Simulation summary

wurtzite AlN, substitutional phosphorus impurity at the nitrogen site (P_{N}), charge +1, spin 1/2, about C3v symmetry, nucleus: Al with 4 N at 1.86 to 1.92 Å, 4.79 Å from the atom with the most spin, mean of 3 alike
functional: HSE06
remark: the isotropic part lacks core polarization
smallest-magnitude principal component of A(²⁷Al): 2.21 MHz
intermediate-magnitude principal value of the ²⁷Al hyperfine tensor: 2.45 MHz
largest-magnitude principal value of the ²⁷Al hyperfine tensor: 6.61 MHz

α-Al2O3 [R-3c], C on Al's site next to a vacancy of O, charge 0, spin 1/2, about C1 symmetry, nucleus: Al with 6 O at 1.82 to 2.01 Å, 2.9 Å from the atom with the most spin
functional: HSE06
remark: this charge is never the stable one; the isotropic part lacks core polarization
smallest-magnitude principal component of A(²⁷Al): 13.1 MHz
intermediate-magnitude principal value of the ²⁷Al hyperfine tensor: 13.5 MHz
largest-magnitude principal value of the ²⁷Al hyperfine tensor: 18.3 MHz